First-principles data

* lithium orthoniobate (I-42m): mBJ calculated band gap 6.11 eV
* Ti₄Se₃S (C2): r²SCAN volume 16.5 Å³ per atom